First-principles data

Calculations on a dilute Cd impurity in trigonal C5V6 with r2SCAN meta-GGA yield a heat of solution of Cd on V's site of 3.92 eV, a heat of solution of Cd on V's site at saturation of 3.92 eV and a change of volume by one atom of Cd on V's site of 6.6 Å³.